{"formula": "reidite (ZrSiO4)", "case": "+1.5% biaxial strain in the (110) plane, other dimensions held", "xc": "CAM-B3LYP", "calculated band gap Eg [eV]": 9.24, "experiment": "unstrained ZrSiO4 (amorphous): band gap 6.0 eV"}
{"formula": "HgMg4S2Te3", "sg": "R3m", "xc": "DFT-PBEsol", "ΔHf [eV/atom]": -0.85}
{"formula": "Pd3Cu3C2", "sg": "R32, rhombohedral", "xc": "PET-OMat-S (machine-learned potential)", "Hill shear modulus [GPa]": 44.80, "Hill-averaged Young's modulus [GPa]": 117.5, "elastic constant C11 [GPa]": 159.8, "elastic constant C12 [GPa]": 70.52, "elastic constant C13 [GPa]": 79.70, "elastic constant C33 [GPa]": 156.6}
{"formula": "Cu4Co2Ni5", "sg": "Cm, monoclinic", "xc": "DFT-HSE06", "remark": "doubtful: it includes the strain energy of another functional's geometry", "ΔHf [eV/atom]": 0.04}
{"formula": "Ga5Al3As8", "sg": "R3m", "xc": "PET-MAD-S 1.6 (machine-learned potential)", "volume [A^3/atom]": 22.9}
{"formula": "ZrIn2Ga", "sg": "I4/mmm", "xc": "DFT-HSE06", "incompressibility [GPa]": 93}
{"formula": "Mn4Ti6ZrHf", "sg": "I4/mmm, tetragonal", "case": "at 15 GPa", "xc": "DFT-r2SCAN", "relative change in volume ΔV/V0 [%]": -8.697}
{"formula": "YGeNO2", "sg": "I2_12_12_1, orthorhombic", "xc": "DFT-PBEsol", "remark": "without LO-TO splitting", "highest-frequency Γ mode without LO–TO splitting [1/cm]": 865}
{"formula": "ZrCrSb", "sg": "Pnma", "case": "-0.8% uniaxial strain along [010]", "xc": "DFT-HSE06", "net magnetic moment μ [μB per atom]": 0.00}
{"formula": "Sn2Te2Se", "sg": "Cmc2_1, orthorhombic", "xc": "BEEF-vdW", "DOS within ~0.2 eV of EF [states/eV per atom]": 0.524}
{"formula": "FeRuBi2O6", "sg": "P4/mmm, tetragonal", "case": "at 20 GPa", "xc": "DFT-HSE06", "net magnetic moment μ [μB per atom]": 0.62}
{"formula": "C20H28Se4", "sg": "P-1, triclinic", "xc": "TM", "average electron effective mass [m_0]": 1.32}
{"formula": "Pt3Mn2Fe", "sg": "P3m1, trigonal", "xc": "DFT-PBEsol", "remark": "not the ground state", "ΔHf [eV/atom]": 0.00}
{"formula": "GaAlPd5Ca", "sg": "Cmcm, orthorhombic", "xc": "DFT-PBEsol", "volume [A^3/atom]": 15.5}
{"formula": "CrLaCl2F4", "sg": "I4/mmm, tetragonal", "case": "+2% biaxial strain in the (001) plane, other dimensions held", "xc": "HSE12s", "net magnetic moment μ [μB per atom]": 0.38}
{"formula": "ordered In0.4Ga0.6P", "sg": "Cm, monoclinic", "case": "+2.4% uniaxial strain along [010]", "xc": "GFN1-xTB (tight binding)", "E_strain [meV per atom]": 3.723, "uniaxial tensile stress (negative in compression) [GPa]": 2.095}